- thermal ALD of Mo3Si on Si-terminated Mo3Si(110) from MoO2Br2, then Si2Cl6, then H2, doses: 10 Pa for 2 s then 100 Pa for 10 s then 100 Pa for 10 s, with 5 s purges: a mean-field microkinetic model on rev-vdW-DF2 (worse than guessing on published processes) (remark: this model missed its lab check; saturation is unsure, as dense layers rebuild the surface; no growth of Mo3Si, with solid SiO2 favoured; that may be false, as this functional puts deposition too far uphill) net growth per cycle (GPC) of Mo at 200 °C 0.076 atoms/nm², net growth per cycle (GPC) of Si at 200 °C 0.046 atoms/nm²
- thermal Mo(C6H6)2–SiCl4–H2 ABC ALD cycle for MoSi2 on the Mo/Si-terminated (110) face of tetragonal MoSi2, doses: 10 Pa for 2 s then 100 Pa for 10 s then 100 Pa for 10 s, with 5 s purges: a mean-field microkinetic model on r2SCAN+rVV10//rev-vdW-DF2 (worse than guessing on published processes) (remark: this model missed its lab check; the model has no sink for the precursor's carbon, so any that stays limits growth; no growth of MoSi2; that may be false, as this functional puts deposition too far uphill; the lack of growth may be false, as a ligand can't leave in the model) net growth per cycle (GPC) of Mo at 100 °C 0.00 atoms/nm², net growth per cycle (GPC) of Si at 100 °C 0.00 atoms/nm²
- molybdenum thermal ALD on the Mo(111) surface by alternating MoO2Cl2 and HCOOH pulses, doses: 10 Pa for 2 s then 100 Pa for 10 s, with 5 s purges: a mean-field microkinetic model on r2SCAN+rVV10//rev-vdW-DF2 (worse than guessing on published processes) (remark: this model missed its lab check; a real surface may go on oxidising; self-limited growth, with solid MoO2 favoured; the cycles swing, perhaps falsely, and their mean is taken) net growth per cycle (GPC) of Mo at 300 °C 0.19 atoms/nm²
- thermal MoI4/(CH3)3CNH2 ALD of Mo2N on β-Mo2N(001) with Mo/N termination, doses: 10 Pa for 2 s then 100 Pa for 10 s, with 5 s purges: a mean-field microkinetic model on RPBE//rev-vdW-DF2 (worse than guessing on published processes) (remark: this model missed its lab check; the model lacks some of a nitride's states, so a lack of growth may be false; growth from the precursor alone may be false; unlimited, CVD-like growth from an endless supply of gas, off the film's composition) net growth per cycle (GPC) of Mo at 400 °C 15 atoms/nm², net growth per cycle (GPC) of N at 400 °C 0.00 atoms/nm²
- thermal ALD of Mo5Si3 on Si-terminated Mo5Si3(110) using Mo(C6H6)2 and then SiH3Cl, doses: 10 Pa for 2 s then 100 Pa for 10 s, with 5 s purges: a mean-field microkinetic model on optB88-vdW//rev-vdW-DF2 (worse than guessing on published processes) (remark: this model missed its lab check; the model has no sink for the precursor's carbon, so any that stays limits growth; no growth of Mo5Si3, with solid SiC favoured; that may be false, as this functional puts deposition too far uphill; the lack of growth may be false, as a ligand can't leave in the model) net growth per cycle (GPC) of Mo at 300 °C 0.00 atoms/nm², net growth per cycle (GPC) of Si at 300 °C 0.00 atoms/nm²